harmonic transition-state theory on r²SCAN+rVV10//rev-vdW-DF2 gives SiHCl3* → SiHCl2* + Cl* on a RuSi(110) slab (CsCl type, Ru/Si-terminated) with a preadsorbed Cl coverage of 7.2 nm⁻² (lateral cell area: 0.97 nm²) (remark: the same calculation in rev-vdW-DF2 missed its lab check on clean surfaces' barriers; the surface itself rearranges; the layer rearranges into a higher form than its reference, and a lower one may exist; DFT didn't follow the whole path) a decadic logarithm of the forward rate coefficient in s⁻¹ at 200 °C of -6.6, a decadic logarithm of the forward rate coefficient in s⁻¹ at 300 °C of -3.5, a decadic logarithm of the forward rate coefficient in s⁻¹ at 400 °C of -1.3 and a base-10 logarithm of the reaction probability per incident gas molecule at 300 °C, if not blocked by the layer of -16.2.

harmonic transition-state theory on r²SCAN+rVV10//rev-vdW-DF2 gives the reaction Ru(acac)3* → Ru(CH3C(O)CHC(CH2)O)(acac)2* + H* on Al/Ru-terminated RuAl(110) (acac: acetylacetonate) (remark: the same calculation in rev-vdW-DF2 missed its lab check on barriers; the barrier may be far too high, as the path may not begin at the reactant's lowest pose; the slab's lower magnetic state isn't used) a decadic logarithm of the forward rate coefficient in s⁻¹ at 200 °C of 10.8, a decadic logarithm of the forward rate coefficient in s⁻¹ at 300 °C of 11.0, a decadic logarithm of the forward rate coefficient in s⁻¹ at 400 °C of 11.2, a log10(k_rev/s⁻¹) at 300 °C, per site at unit coverages of 4.8 and a log10 of the fraction of gas-phase collisions with the surface that lead to reaction at 300 °C of 0.0.